First-principles data

compound & space group & system & functional & remark & result \\
\hline
rhombohedral K₈Na₃Tl₁₃ & R3̄m & neutral Tl vacancy (next to 5 K, 1 Na and 6 Tl), 24-site supercell, all Δμ = 0 relative to the elemental phases & LDA & doubtful: it includes the strain energy of another functional's geometry & defect formation energy 1.0 eV \\
rhombohedral Y₄PdCu₂Zn & R3̄m & (112̄0) surface, 9.8 Å thin film & r2SCAN & - & surface energy 1.1 J/m² \\